compound; symmetry; case; functional; HSE06 hole DOS mass [m_0]
BeAl2SiP4; I-4; -; HSE06 with spin-orbit coupling where it matters, at 300 K; 1.11
Ag2MgSn2Cl8; Pnn2; carriers: holes; HSE06 with spin-orbit coupling where it matters, at 300 K; 0.81
SrCaAl4Te8; P422; carriers: holes; HSE06 with spin-orbit coupling where it matters, at 300 K; 0.78
MgAs2; I4_122; -; HSE06 with spin-orbit coupling where it matters, at 300 K; 0.42
ZnAl2As2Te; Pmn2_1; -; HSE06 with spin-orbit coupling where it matters, at 300 K; 0.54
Mg9Sb2AsN3; Cmmm; carriers: holes; HSE06 with spin-orbit coupling where it matters, at 300 K; 0.41
In2AlP3; Cmc2_1; -; HSE06 with spin-orbit coupling where it matters, at 300 K; 0.72
MgCdZn2S4; Pmm2; -; HSE06 with spin-orbit coupling where it matters, at 300 K; 1.92
In5Al3Te12; P1; carriers: holes; HSE06 with spin-orbit coupling where it matters, at 300 K; 0.58
CuAlSi2P4; I-4; -; HSE06 with spin-orbit coupling where it matters, at 300 K; 0.96
CdZnBe2Te4; P2_1; -; HSE06 with spin-orbit coupling where it matters, at 300 K; 0.43
ordered In0.5Al0.5Se; C2/c; carriers: holes; HSE06 with spin-orbit coupling where it matters, at 300 K; 0.52